## Nb2O2(Se2O5)(SeO3)2 (space group Pc)
DD-r²SCANH with spin-orbit coupling results
excess of the least direct gap over the band gap by DD-r2SCANH: 0.02 eV

## Cu3MgV4O14 (space group P1)
harmonic phonons (r²SCAN+U, with PBEsol+U's Born charges) results
lowest optical phonon at Γ (negative if imaginary) by r2SCAN+U: 56 cm⁻¹
mean phonon frequency by r2SCAN+U: 394 cm⁻¹
zero-point energy by r2SCAN+U: 73.3 meV per atom
top of the phonon spectrum by r2SCAN+U: 1015 cm⁻¹
root-mean-square displacement of Cu along one axis at 0 K by r2SCAN+U: 0.0442 Å
mean force constant of Cu by r2SCAN+U: 190.3 N/m

## Ti6GeC4As (space group P-6m2)
linear response in r²SCAN results
electron-phonon coupling λ: 0.32

## Ba3Ge2Si2 (space group Immm), (001) facet
DFT-r2SCAN results
surface energy: 0.29 J/m2

## Ag2BeGeSe4 (space group I-4)
r²SCANh results
formation energy: -0.45 eV/atom

## YMoO3 (space group Pnma)
r²SCAN+U+rVV10 results
lowest optical vibration: 66 cm⁻¹

## Li2ZrWO6 (space group R3)
DD-r²SCANH with spin-orbit coupling results
calculated band gap: 5.28 eV

## GeIBr (space group P3m1)
DFT-HSE06 results
assured density-of-states mass of the holes in HSE06: 2.52 mₑ
mean hole mass within the layers in HSE06: 1.242 mₑ